First-principles data

compound	space group	system	functional	result
CuH₂F₄	P2₁/c, No. 14	-	constrained RPA (on PBEsol's bands without spin)	Hubbard parameter U of the frontier d bands in the constrained random-phase approximation 4.0 eV; U_cRPA/W for the frontier d states 3.50; interionic electron-transfer cost normalised to the hopping-induced spread of the orbitals 3.32
KRuO₃	Fd3̄m, No. 227	bands: r2scan	constrained RPA (on r²SCAN's bands without spin)	Hubbard parameter U of the frontier d bands in the constrained random-phase approximation 2.0 eV; JH (cRPA, frontier d bands) 0.22 eV; U_cRPA/W for the frontier d states 0.85; interionic electron-transfer cost normalised to the hopping-induced spread of the orbitals 1.15
Rb2NaNiF6	I4/mmm	bands: r2scan	constrained RPA (on r²SCAN's bands without spin)	Hubbard parameter U of the frontier d bands in the constrained random-phase approximation 6.4 eV; JH (cRPA, frontier d bands) 0.48 eV; U_cRPA/W for the frontier d states 2.63; interionic electron-transfer cost normalised to the hopping-induced spread of the orbitals 18.75
RbTiCl4	Cmc21	bands: r2scan	constrained RPA (on r²SCAN's bands without spin)	Hubbard parameter U of the frontier d bands in the constrained random-phase approximation 4.0 eV; JH (cRPA, frontier d bands) 0.40 eV; U_cRPA/W for the frontier d states 5.37; interionic electron-transfer cost normalised to the hopping-induced spread of the orbitals 4.09
Cs₂TlVF₆	Fm3̄m, No. 225	bands: r2scan	constrained RPA (on r²SCAN's bands without spin)	Hubbard parameter U of the frontier d bands in the constrained random-phase approximation 6.3 eV; JH (cRPA, frontier d bands) 0.51 eV; U_cRPA/W for the frontier d states 78.86; interionic electron-transfer cost normalised to the hopping-induced spread of the orbitals 59.08
Li₂MnCl₄	Fd3̄m, No. 227	-	constrained RPA (on PBEsol's bands without spin)	Hubbard parameter U of the frontier d bands in the constrained random-phase approximation 4.7 eV; JH (cRPA, frontier d bands) 0.47 eV; U_cRPA/W for the frontier d states 7.97; interionic electron-transfer cost normalised to the hopping-induced spread of the orbitals 17.23
V₂O₄·H₂O	Fmm2, No. 42	bands: r2scan	constrained RPA (on r²SCAN's bands without spin)	Hubbard parameter U of the frontier d bands in the constrained random-phase approximation 4.7 eV; U_cRPA/W for the frontier d states 2.98; interionic electron-transfer cost normalised to the hopping-induced spread of the orbitals 3.21
Li₂CuO₂	Immm, No. 71	-	constrained RPA (on PBEsol's bands without spin)	Hubbard parameter U of the frontier d bands in the constrained random-phase approximation 3.5 eV; U_cRPA/W for the frontier d states 3.14; interionic electron-transfer cost normalised to the hopping-induced spread of the orbitals 4.31
Cu₂OF₂	Fddd, No. 70	-	constrained RPA (on PBEsol's bands without spin)	Hubbard parameter U of the frontier d bands in the constrained random-phase approximation 3.3 eV; U_cRPA/W for the frontier d states 2.16; interionic electron-transfer cost normalised to the hopping-induced spread of the orbitals 2.46
Cu2VO3(PO4)	Cm	-	constrained RPA (on PBEsol's bands without spin)	Hubbard parameter U of the frontier d bands in the constrained random-phase approximation 2.3 eV; U_cRPA/W for the frontier d states 2.28; interionic electron-transfer cost normalised to the hopping-induced spread of the orbitals 2.55
Cs2AgCuF5	I4mm	bands: r2scan	constrained RPA (on r²SCAN's bands without spin)	Hubbard parameter U of the frontier d bands in the constrained random-phase approximation 3.2 eV; U_cRPA/W for the frontier d states 4.69; interionic electron-transfer cost normalised to the hopping-induced spread of the orbitals 4.29
RbVF3	Pm-3m	bands: r2scan	constrained RPA (on r²SCAN's bands without spin)	Hubbard parameter U of the frontier d bands in the constrained random-phase approximation 7.4 eV; JH (cRPA, frontier d bands) 0.50 eV; U_cRPA/W for the frontier d states 6.96; interionic electron-transfer cost normalised to the hopping-induced spread of the orbitals 8.33
Li₆Cu₂ZnO₆	C2/m, No. 12	-	constrained RPA (on PBEsol's bands without spin)	Hubbard parameter U of the frontier d bands in the constrained random-phase approximation 3.4 eV; U_cRPA/W for the frontier d states 3.50; interionic electron-transfer cost normalised to the hopping-induced spread of the orbitals 4.41
Cs2Ni(PO4)(OH)	P21/m	bands: r2scan	constrained RPA (on r²SCAN's bands without spin)	Hubbard parameter U of the frontier d bands in the constrained random-phase approximation 4.7 eV; JH (cRPA, frontier d bands) 0.56 eV; U_cRPA/W for the frontier d states 9.47; interionic electron-transfer cost normalised to the hopping-induced spread of the orbitals 14.10
Li₇VF₉	Cm, No. 8	-	constrained RPA (on PBEsol's bands without spin)	Hubbard parameter U of the frontier d bands in the constrained random-phase approximation 6.9 eV; JH (cRPA, frontier d bands) 0.48 eV; U_cRPA/W for the frontier d states 3.20; interionic electron-transfer cost normalised to the hopping-induced spread of the orbitals 4.20
ScMoF₆	R3̄, No. 148	bands: r2scan	constrained RPA (on r²SCAN's bands without spin)	Hubbard parameter U of the frontier d bands in the constrained random-phase approximation 5.3 eV; JH (cRPA, frontier d bands) 0.39 eV; U_cRPA/W for the frontier d states 19.48; interionic electron-transfer cost normalised to the hopping-induced spread of the orbitals 25.37
NaVF₃	Pnma, No. 62	bands: r2scan	constrained RPA (on r²SCAN's bands without spin)	Hubbard parameter U of the frontier d bands in the constrained random-phase approximation 6.3 eV; JH (cRPA, frontier d bands) 0.50 eV; U_cRPA/W for the frontier d states 7.58; interionic electron-transfer cost normalised to the hopping-induced spread of the orbitals 10.72
ScCrF5	P-1	-	constrained RPA (on PBEsol's bands without spin)	Hubbard parameter U of the frontier d bands in the constrained random-phase approximation 5.8 eV; JH (cRPA, frontier d bands) 0.48 eV; U_cRPA/W for the frontier d states 9.52; interionic electron-transfer cost normalised to the hopping-induced spread of the orbitals 20.90
NaAgF3	Pnma	bands: r2scan	constrained RPA (on r²SCAN's bands without spin)	Hubbard parameter U of the frontier d bands in the constrained random-phase approximation 2.6 eV; U_cRPA/W for the frontier d states 2.17; interionic electron-transfer cost normalised to the hopping-induced spread of the orbitals 2.09
AgZrF6	P-1	-	constrained RPA (on PBEsol's bands without spin)	Hubbard parameter U of the frontier d bands in the constrained random-phase approximation 2.1 eV; U_cRPA/W for the frontier d states 4.25; interionic electron-transfer cost normalised to the hopping-induced spread of the orbitals 5.06
ThVO4	P4/nmm	bands: r2scan	constrained RPA (on r²SCAN's bands without spin)	Hubbard parameter U of the frontier d bands in the constrained random-phase approximation 4.1 eV; U_cRPA/W for the frontier d states 3.77; interionic electron-transfer cost normalised to the hopping-induced spread of the orbitals 4.00
V₄SeS₈I₄	P4/nmm, No. 129	bands: pbesol	constrained RPA (on PBEsol's bands without spin)	Hubbard parameter U of the frontier d bands in the constrained random-phase approximation 1.5 eV; U_cRPA/W for the frontier d states 2.14; interionic electron-transfer cost normalised to the hopping-induced spread of the orbitals 1.91
CuHCl₂F	Pnma, No. 62	bands: r2scan	constrained RPA (on r²SCAN's bands without spin)	Hubbard parameter U of the frontier d bands in the constrained random-phase approximation 2.7 eV; U_cRPA/W for the frontier d states 4.96; interionic electron-transfer cost normalised to the hopping-induced spread of the orbitals 6.15
LaPdO₃	R3̄, No. 148	-	constrained RPA (on PBEsol's bands without spin)	Hubbard parameter U of the frontier d bands in the constrained random-phase approximation 1.9 eV; JH (cRPA, frontier d bands) 0.26 eV; U_cRPA/W for the frontier d states 1.50; interionic electron-transfer cost normalised to the hopping-induced spread of the orbitals 0.73